[DFT (LDA)] CoPb (space group Pm-3m): volume = 16.6 Å3/atom